{"compound": "hexagonal Br2HNp", "space_group": "P63/mmc, No. 194", "method": "HSE06", "calculated minimum direct energy gap [eV]": 3.27}
{"compound": "orthorhombic AgAl2La8", "space_group": "Immm, No. 71", "method": "r²SCAN", "mean Bader effective charge QB of La [e]": 0.59, "mean Bader effective charge QB of Ag [e]": -1.55, "mean Bader effective charge QB of Al [e]": -1.59}
{"compound": "monoclinic AuOSeY", "space_group": "P21, No. 4", "method": "r²SCAN", "me* along a [m₀]": 0.72, "electron effective mass along b [m₀]": 0.79, "effective electron mass along c* [m₀]": 43}
{"compound": "orthorhombic Au3Ba2Ga5", "space_group": "Ibam, No. 72", "method": "r²SCAN", "DOS(EF) [per eV per atom]": 0.45}
{"compound": "monoclinic As3Be2PSn2", "space_group": "C2, No. 5", "method": "r²SCAN", "second-order elastic constant C44 [GPa]": 61.0, "second-order elastic constant C55 [GPa]": 44.3, "second-order elastic constant C66 [GPa]": 60.2, "second-order elastic constant C15 [GPa]": -11.4, "second-order elastic constant C25 [GPa]": -1.2, "second-order elastic constant C35 [GPa]": 11.3}
{"compound": "orthorhombic Br2F4K2V", "space_group": "Fmmm, No. 69", "method": "r2SCAN+U", "magnetic moment [μB per atom]": 0.11}
{"compound": "Li2GeVO5", "space_group": "P4/nmm", "method": "r2SCAN+U", "conduction-band density-of-states effective mass [m₀]": 4.4, "effective density of states for electrons at T = 300 K [per cm³]": 2.4e+20, "energy separation to the next conduction band of the same spin [eV]": 0.00, "mh* [m₀]": 41, "mdh* [m₀]": 18, "valence-band effective DOS at 300 K [per cm³]": 1.9e+21}
{"compound": "monoclinic CuMnO12V4", "space_group": "C2, No. 5", "method": "r2SCAN+U", "calculated minimum direct energy gap [eV]": 0.37}
{"compound": "Y2ScRh5Si2", "space_group": "P4/mbm", "method": "r²SCAN", "real part of the dielectric constant at a wavelength of 633 nm": 0.88, "imaginary part of the dielectric function at 633 nm": 11}
{"compound": "monoclinic Ba5Cl6O4Si", "space_group": "C2/c, No. 15", "method": "r²SCAN", "Vzz at the Si nucleus [×10²¹ V/m²]": -1.32, "EFG asymmetry (Si)": 0.06}
{"compound": "hexagonal Au2BaZn3", "space_group": "P6/mmm, No. 191", "method": "r²SCAN", "plasma frequency ωp [eV]": 5.28, "vF,rms [×10⁵ m/s]": 6.89, "bulk resistivity × electron mean free path [×10⁻¹⁶ Ω m²]": 14.2, "smallest intraband plasma frequency [eV]": 4.15, "maximum plasma frequency [eV]": 7.00, "ρλ product along the best axis [×10⁻¹⁶ Ω m²]": 8.82}
{"compound": "triclinic C18H18AuN6NaO2S6", "space_group": "P-1, No. 2", "method": "r2SCAN+rVV10 shifted to the HSE06 gap", "zero-frequency electronic refractive index": 2.03, "ion-clamped dielectric constant": 4.11, "RI at 589 nm": 2.30, "long-wavelength Δn": 0.823, "optical anisotropy Δn (589 nm)": 1.345, "direct-transition absorption onset at α = 1 × 10⁴ cm⁻¹ [eV]": 2.37}
{"compound": "hexagonal CaGa3Pd2", "space_group": "P6/mmm, No. 191", "method": "r²SCAN", "width of the hyperbolic frequency range [eV]": 0.00, "average interband dielectric loss factor ε″ over the 800–2500 nm band": 49}
{"compound": "rhombohedral Cr3GaTa2", "space_group": "R-3m, No. 166", "method": "r²SCAN", "electron occupation of the 4p subshell per gallium atom": 2.5, "centre of gravity of the occupied Ga 4p states with respect to the Fermi energy [eV]": -3.50}
{"compound": "triclinic C20H20F6O4PS12", "space_group": "P-1, No. 2", "method": "r2SCAN+rVV10", "unscreened Drude plasma energy [eV]": 0.72, "smallest principal Drude plasma energy ħω_p [eV]": 0.02, "lowest plasmon frequency [eV]": 0.67, "transparency bandwidth above the plasmon resonance [eV]": 1.90, "total solar absorptance of an opaque surface [%]": 88, "visible transmittance T_vis at a film thickness of 10 nm [%]": 94}
{"compound": "rhombohedral Ni8ScZr3", "space_group": "R3m, No. 160", "method": "r²SCAN", "worst-axis resistivity scaling figure of merit ρ0 × λ [×10⁻¹⁶ Ω m²]": 17.5}